r²SCAN+rVV10 gives the ligand transfer Cl* + Al(CH3)3 → CH3* + AlCl(CH3)2, which hands CH3 to a top Hf atom (originally bonded to 4 O and 3 Cl) on Cl-terminated m-HfO2(-111) (9.2 Cl nm⁻²) (simulation cell with a 1.31 nm² cross-section parallel to the surface) (remark: this method missed its lab check on barriers; a lower path may exist; includes the strain of a crowded layer) a forward activation barrier starting from the adsorbed reactant of 1.30 eV, a TS energy relative to separated reactants of 0.70 eV and an overall barrier including desorption (largest rise from any state to a later one) of 1.30 eV.

rev-vdW-DF2//r²SCAN+rVV10 predicts that the reaction MoOCl4 → MoOCl3* + Cl* at a full inhibitor layer of butylphosphonic acid (bound by BuPO3H2 → PC4H10O3* + ½ H2; 5.9 per nm²) on bare molybdenum(110) (cell footprint 1.54 nm²) (remark: not checked against measurements; from a constrained structure, not a true saddle; the adsorbed precursor is ionized, so this holds only at about one per cell) has an ETS − EIS, with the adsorbed state as initial state (IS) of 7.30 eV.

r²SCAN+rVV10 gives the reaction Et* + H* → C2H6 (ligand's removal by adsorbed hydrogen; following C2H6 → Et* + H*) on adsorbate-free Rh(111) (cell cross-section 0.99 nm² parallel to the surface) (remark: not checked against measurements; r2SCAN+rVV10's magnetism here may be an artefact) a reaction barrier of 0.60 eV and an Ea,rev (from adsorbed products) of 0.57 eV.

optB88-vdW//r²SCAN+rVV10 gives the reaction O-H* + HfCp2Cl2 → O-Hf(C5H5)2Cl* + HCl (HfCp2Cl2 = dichlorobis(cyclopentadienyl)hafnium) on amorphous WO3 with 4.1 OH/nm² (model of the native oxide on W) (cell footprint 1.46 nm²) (remark: r2SCAN+rVV10 missed its lab check on barriers; a lower path may exist; a structure isn't fully relaxed; one patch of a glass that a learned potential made) an ETS − EIS, with the adsorbed state as initial state (IS) of 0.66 eV and a TS energy relative to separated reactants of -0.50 eV.

RPBE//r²SCAN+rVV10 predicts that the reaction Ge2H6(g) + H* → GeH3* + GeH4(g) (exchange with a surface group; the molecule's Ge atom gives one of its own H atoms to the leaving group, and takes the surface's) at a surface Ge atom next to Ge on H/Si(001)-(2×1) (cell cross-section 2.36 nm² parallel to the surface) (remark: not checked against measurements) has a surface reaction barrier from the adsorbed reactant, E_act of 1.20 eV, a transition state energy with respect to the isolated reactants of 1.58 eV, an Ea,rev (from adsorbed products) of 1.48 eV and an overall energy barrier including desorption (largest rise from any state to a later one) of 1.65 eV.

ωB97M-V//r²SCAN+rVV10 gives the reaction N-SiH(NMe2)2* + N2H4 → N-SiH(NMe2)(NHNH2)* + HNMe2 (co-reactant's ligand exchange; following N-H* + SiH(NMe2)3 → N-SiH(NMe2)2* + HNMe2; the grafted Si is bonded to one NH of the surface) on β-Si3N4(0001), surface coverage 6.0 NH2 nm⁻² and 6.0 NH nm⁻² (cell cross-section 1.50 nm² parallel to the surface) (remark: r2SCAN+rVV10 missed its lab check on barriers; a higher saddle may lie on the way) a surface reaction barrier from the adsorbed reactant, E_act of 1.76 eV, a transition state energy with respect to the isolated reactants of 1.27 eV, an Ea,rev (from adsorbed products) of 1.49 eV and an overall energy barrier including desorption (largest rise from any state to a later one) of 1.76 eV.

HSE06-D3(BJ)//r²SCAN+rVV10 with a CCSD(T) cluster correction predicts that the etch step (*O)3Si(CH3) + HF(g) + NH3(g) → (*O)2SiF(CH3) + *OH + NH3(g) (HF breaking the Si-O back bond, with NH3 as the proton's relay) on amorphous SiO2 slab with 4.1 Si-bound CH3 groups per nm² of surface (reaction site: Si, initial bonds to O: 1.61, 1.64 and 1.66 Å, to C: 1.84 Å, bond broken: 1.66 Å, cell area: 1.45 nm²) (remark: r2SCAN+rVV10 missed its lab check on barriers; may include the release of crowding strain; one patch of a glass that a learned potential made; one site of one small amorphous model) has an E(TS) − E(adsorbed reactants) of 0.52 eV, a barrier height relative to the separated reactants of -0.55 eV and an Ea,rev (from adsorbed products) of 1.67 eV.

RPBE//r²SCAN+rVV10 gives the etch step (*Si)SiF3 + HCl(g) → *SiH + SiClF3(g) (HCl breaking the last Si-Si back bond) on H-covered Si(111) with one adatom bound to each topmost Si (computational cell spanning 1.15 nm² in the surface plane) (remark: r2SCAN+rVV10 missed its lab check on barriers) an E(TS) − E(adsorbed reactants) of 1.90 eV, a barrier height relative to the separated reactants of 1.94 eV, an Ea,rev (from adsorbed products) of 2.64 eV and an overall energy barrier (largest increase from any state to a subsequent one, including desorption) of 1.94 eV.

r²SCAN+rVV10 predicts that the reaction O-H* + SiMe3(NMe2) → O-SiMe3* + HNMe2 (first ligand exchange) on hydroxylated monoclinic-phase ZrO2 (-111), bridging OH site density 4.5 per nm² (cell cross-section 1.33 nm² parallel to the surface) (remark: this method missed its lab check on barriers) has a surface reaction barrier from the adsorbed reactant, E_act of 0.55 eV, a transition state energy with respect to the isolated reactants of -0.33 eV, an Ea,rev (from adsorbed products) of 1.15 eV and an overall energy barrier including desorption (largest rise from any state to a later one) of 0.55 eV.

HSE06-D3(BJ)//r²SCAN+rVV10 gives the reaction O-H* + Si(nPr)(OMe)3 → O-Si(nPr)(OMe)2* + MeOH (Si(nPr)(OMe)3 = trimethoxy(propyl)silane) on a-Ta2O5 with an OH site density of 4.7 sites/nm² (cell footprint 1.27 nm²) (remark: r2SCAN+rVV10 missed its lab check on barriers; one patch of a glass that a learned potential made; the saddle may be that of another motion; the slab has a lower form) an ETS − EIS, with the adsorbed state as initial state (IS) of 1.18 eV and a TS energy relative to separated reactants of -0.52 eV.

HSE06-D3(BJ)//r²SCAN+rVV10 predicts that the reaction O-H* + MoCl5 → O-MoCl4* + HCl at a full inhibitor layer of pyrrole (bound by pyrrole + OH* → C4H4N* + H2O; 2.7 per nm²), less one molecule per cell, on amorphous Al2O3 with 7.2 OH per nm² (1.11 nm² cell) (remark: not checked against measurements; an unconfirmed saddle; its electronic state is in doubt; one patch of a glass that a learned potential made; the slab has a lower form) has an ETS − EIS, with the adsorbed state as initial state (IS) of 0.75 eV.

r²SCAN+rVV10 gives the reaction SiMe2(nBu)(NMe2) → C8H20NSi* + H* (by C-H scission; SiMe2(nBu)(NMe2) = butyl(dimethylamino)dimethylsilane) on bare copper(111) (cell footprint 1.48 nm²) (remark: this method missed its lab check on barriers; a lower path may exist) an ETS − EIS, with the adsorbed state as initial state (IS) of 1.17 eV and a TS energy relative to separated reactants of -0.14 eV.

HSE06-D3(BJ)//r²SCAN+rVV10 predicts that the reaction O-H* + MoCl5 → O-MoCl4* + HCl at a full inhibitor layer of aniline (bound by aniline + OH* → C6H6N* + H2O; 4.2 per nm²), less one molecule per cell, on Cu2O(100) with 5.6 bridging OH per nm² (a model of copper's native oxide) (1.43 nm² cell) (remark: not checked against measurements; an unconfirmed saddle; its electronic state is in doubt; the adsorbed precursor is ionized, so this holds only at about one per cell) has an ETS − EIS, with the adsorbed state as initial state (IS) of 1.28 eV.

r²SCAN+rVV10 predicts that the reaction SiHCl3(g) → SiHCl2* + Cl* (dissociative adsorption) at the two atoms of one dimer (bare Si and bare Si) on Si(001) 2×1 surface, H-terminated away from the reaction site, with one P atom in the nearest top-layer site of the same kind not bonded to the reaction site (bare P (no H), cell area 2.36 nm²) (remark: this method missed its lab check on barriers) has a surface reaction barrier from the adsorbed reactant, E_act of 0.18 eV, a transition state energy with respect to the isolated reactants of -0.20 eV, a reverse activation energy of 2.22 eV and an effective energy barrier (largest climb from any state to any later state on the path) of 0.18 eV.

rev-vdW-DF2//r²SCAN+rVV10 gives the reaction NH2* + H* → NH* + H2(g) (elimination from an adsorbed fragment; the group's H leaves with the other site's H) at two neighbouring top atoms (Ga-NH2 and Ga-H) on otherwise hydrogen-covered GaN(0001) surface (H coverage of 3/4 monolayer, surface supercell of 1.05 nm²) (remark: not checked against measurements; the surface rearranged as it relaxed) a reaction barrier of 1.84 eV and an Ea,rev (from adsorbed products) of 0.72 eV.

r²SCAN+rVV10 predicts that the reaction Hf(NMe2)4 → Hf(NMe2)3* + NMe2* (Hf(NMe2)4 = tetrakis(dimethylamido)hafnium) at a full inhibitor layer of aniline (bound by aniline → C6H6N* + ½ H2; 4.3 per nm²), less one molecule per cell, on clean (110) surface of NiAl (cell footprint 0.92 nm²) (remark: not checked against measurements; a structure isn't fully relaxed; a surface atom is drawn up, over an unknown barrier; crowded by its periodic images; from a constrained structure, not a true saddle) has an ETS − EIS, with the adsorbed state as initial state (IS) of 2.70 eV.

ωB97M-V//r²SCAN+rVV10 gives the reaction AcOH → C2H3O2* + H* (AcOH = acetic acid) on AlN(0001) with three NH2 and one NH3 per four surface Al atoms (cell footprint 1.00 nm²) (remark: r2SCAN+rVV10 missed its lab check on barriers; the polar slab has an unscreened field) an ETS − EIS, with the adsorbed state as initial state (IS) of 0.05 eV and a TS energy relative to separated reactants of -0.52 eV.

r²SCAN+rVV10 gives the etch step (*Ge)3GeH + H2O(g) → (*Ge)3Ge(OH) + H2(g) (H2O replacing H) on H-covered Ge(111) with one adatom bound to each topmost Ge (computational cell spanning 1.25 nm² in the surface plane) (remark: this method missed its lab check on barriers) an E(TS) − E(adsorbed reactants) of 1.72 eV, a barrier height relative to the separated reactants of 1.59 eV, an Ea,rev (from adsorbed products) of 1.66 eV and an overall energy barrier (largest increase from any state to a subsequent one, including desorption) of 1.72 eV.

RPBE//r²SCAN+rVV10 predicts that the reaction SiH2(g) + CH3* → CH2(SiH3)* (insertion in a surface bond) at a surface C atom on otherwise hydrogen-covered 4H-SiC(000-1) (H* on an C next to the site, 0.98 nm² cell) (remark: not checked against measurements) has a surface reaction barrier from the adsorbed reactant, E_act of 0.84 eV and a reverse activation energy of 2.49 eV.

ωB97M-V//r²SCAN+rVV10 gives the ligand transfer F* + Hhfac → hfac* + HF, which hands hfac to the added Zr atom (originally bonded to 6 F) on β-ZrF4(100) with one added ZrF4 unit (1.54 nm² cell) (remark: r2SCAN+rVV10 missed its lab check on barriers; a lower path may exist; the saddle may be that of another motion) a forward activation barrier starting from the adsorbed reactant of 0.95 eV, a TS energy relative to separated reactants of -0.17 eV and a reverse activation barrier relative to the adsorbed products of 0.04 eV.

RPBE//r²SCAN+rVV10 predicts that the reaction RuCp2 → C10H9Ru* + H* (dissociative adsorption) on adsorbate-free Pt(111) (cell cross-section 1.07 nm² parallel to the surface) (remark: r2SCAN+rVV10 missed its lab check on barriers; a barrierless path may exist; a higher saddle may lie on the way; a lower path may exist; its electronic state is in doubt; the saddle covers only a later part of the step) has an Ea from the start of the path of 0.74 eV, a transition state energy with respect to the isolated reactants of 0.97 eV, a reverse activation energy of 0.24 eV and an effective energy barrier (largest climb from any state to any later state on the path) of 0.97 eV.

rev-vdW-DF2//r²SCAN+rVV10 gives the reaction MoCl3* → MoCl2* + Cl* (further dissociation; following MoCl5 → MoCl4* + Cl* and then MoCl4* → MoCl3* + Cl*; the grafted Mo is bonded to four Ru of the surface) on adsorbate-free Ru(0001) (cell cross-section 1.01 nm² parallel to the surface) (remark: not checked against measurements; other bonds change too) an Ea from the start of the path of 0.03 eV and a reverse activation energy of 0.85 eV.

r²SCAN+rVV10 predicts that the ligand transfer F* + SiCl4 → Cl* + SiFCl3, which hands Cl to a top Zn atom (originally bonded to 4 F and 1 O) on fluorinated wz-ZnO(10-10), 11.9 F nm⁻² (simulation cell with a 1.34 nm² cross-section parallel to the surface) (remark: this method missed its lab check on barriers; the surface is metastable, as it has a lower form) has a forward activation barrier starting from the adsorbed reactant of 0.56 eV, a TS energy relative to separated reactants of 0.02 eV, a reverse activation barrier relative to the adsorbed products of 1.56 eV and an overall barrier including desorption (largest rise from any state to a later one) of 0.56 eV.

rev-vdW-DF2//r²SCAN+rVV10 gives the reaction MoO2Br2 → MoO2* + Br* + Br* (in which further bonds part too) on bare TiSi2(001) in the C54 phase (cell footprint 1.57 nm²) (remark: r2SCAN+rVV10 missed its lab check on barriers; a lower path may exist; includes a rearrangement of the surface; its electronic state is in doubt; other bonds change too; the slab has a lower form) an ETS − EIS, with the adsorbed state as initial state (IS) of 0.15 eV.